Simulation summary

With LDA+U, we obtain for a sheet of CrSCl (Pmmn) (1 layer) an ionization energy of 6.91 eV. Calculations on B20 MnSi (P213) with r2SCAN yield a density of states within about 0.2 eV of the Fermi level of 0.430 states/eV per atom, a spin polarisation near the Fermi level of 6.83 % and a largest spin moment on one atom of 2.146 μB. Experimentally, it has an ordered moment of 0.4 μB (cubic B20, for Mn, helimagnetic ordered state). Calculations on rhombohedral SrCa₈Bi₆ (R3̄) with PBEsol yield a formation energy of -0.88 eV/atom. Calculations on orthorhombic Ti₅In(010) (Amm2) (5.9 Å thick film) with r2SCAN (remark: doubtful: the cells may differ in a second way, such as a distortion that only some of them made, so their differences needn't come from the stated change) yield a density of states within about 0.2 eV of the Fermi level of 1.427 states/eV per atom.